Calculated properties

crystal	space group	functional	D_calc [g/cm³]	decomposition energy (negative if stable) [meV per atom]	cohesive energy of the solid [eV per atom]	density of states at the Fermi level [per eV per atom]
Ti8ON4	#115	r2SCAN	5.05	53	6.26	0.60